hexagonal ScHfCo6B4 (P6/mmm, no. 191) / r2SCAN / heat of formation: -0.5 eV atom⁻¹
low-cristobalite gallium phosphate / PBE / heat of formation: -2.1 eV atom⁻¹ [experiment: GaPO4 (trigonal, P3121): formation enthalpy -1413 kJ/mol]
V2Cr4GeSe (Pmmm), no spin / PBE / heat of formation: -0.1 eV atom⁻¹
hexagonal TiMnB4 (P6/mmm, no. 191) / r2SCAN / heat of formation: -0.7 eV atom⁻¹
rhombohedral Ca2FeSbO6 (R3, no. 146) / r2SCAN+U / heat of formation: -2.4 eV atom⁻¹
trigonal Cu4Mg5S7 (P-3m1, no. 164) / r2SCAN / heat of formation: -1.1 eV atom⁻¹
Li3EuMoN4 (I222) / r2SCAN / heat of formation: -0.8 eV atom⁻¹
monoclinic RbNaV2O6 (C2/c, no. 15) / r2SCAN+rVV10 / heat of formation: -2.6 eV atom⁻¹
Th3P4-type Pa3As4, no spin / r2SCAN / heat of formation: -1.2 eV atom⁻¹
cubic RbZn3As3 (Pm-3n, no. 223) / r2SCAN+rVV10 / heat of formation: -0.3 eV atom⁻¹
tetragonal CuGaSi2P4 (I-42m, no. 121) / r2SCAN / heat of formation: -0.3 eV atom⁻¹
monoclinic Tl2CoF4 (C2/m, no. 12) / r2SCAN+U / heat of formation: -2.1 eV atom⁻¹